DFT results

* Y3PdAg2 intermetallic in #164: DFT-PBEsol enthalpy of formation -0.5 eV per atom
* ordered Si0.2Ge0.8 in #160: DFT-r2SCAN minimum optical phonon frequency ω_min at the Γ point (imaginary modes negative) 51.63 cm⁻¹, direction-averaged lattice contribution to the thermal conductivity at 300 K 43.90 W/m·K, in-plane (⊥ c) lattice thermal conductivity at 300 K 49.94 W/m·K, lattice thermal conductivity (κxx + κyy + κzz)/3 at 300 K with one isotope per element 51.05 W/m·K